[r²SCAN molecular dynamics] clean amorphous InGaZnO4 after addition of HF at 3.4 nm⁻², recoil ejection of InF from the surface, 13.99 eV recoil of InF as a whole along the outward surface normal, 4 In-O bonds to the surface, In 1.92 Å below the highest atom, 1.16 nm² cell, 0 K, single trajectory, departing fragment = kicked atoms plus any ligands still attached, minus any atoms that broke away (remark: a learned potential made the glass): greatest force pulling the departing fragment back = 4.47 eV/Å, height gained by the departing fragment at the maximum pull-back force = 2.26 Å
[r²SCAN molecular dynamics] O/Ge(100) at a coverage of 3.1 nm⁻² (substrate initially bare with p(2×2) buckled dimers), recoil ejection of Ge from the surface, kick along the outward normal to the Ge atom, which has 1 Ge-Ge and 3 Ge-O bonds to the surface and is outermost, 1.28 nm² cell at 0 K, one trajectory after a recoil of 4.322 eV, the departing fragment being the kicked atoms with any ligands that hung on them, less any that have broken away (remark: may be off, as the trajectory didn't conserve energy well): greatest force pulling the departing fragment back = 3.05 eV/Å, height gained by the departing fragment at the maximum pull-back force = 0.62 Å
[r²SCAN molecular dynamics] Si0.5Ge0.5(100)-(2×1), with one H on each dimer atom, then modified (added HCl: 4.9 per nm²), recoil ejection of Cl from the surface, kick along the outward normal to the Cl atom, which has 1 Cl-Si bond to the surface and is outermost, 1.22 nm² cell at 0 K, one trajectory after a recoil of 4.294 eV, the departing fragment being the kicked atoms with any ligands that hung on them, less any that have broken away: greatest force pulling the departing fragment back = 2.71 eV/Å, height gained by the departing fragment at the maximum pull-back force = 1.71 Å
[r²SCAN molecular dynamics] pristine monoclinic HfO2(-111), recoil ejection of Hf from the surface, kick along the outward normal to the Hf atom, which has 6 Hf-O bonds to the surface and lies 0.91 Å below the highest atom, 1.31 nm² cell at 0 K, one trajectory after a recoil of 17.38 eV, the departing fragment being the kicked atoms with any ligands that hung on them, less any that have broken away: greatest force pulling the departing fragment back = 6.51 eV/Å, height gained by the departing fragment at the maximum pull-back force = 1.02 Å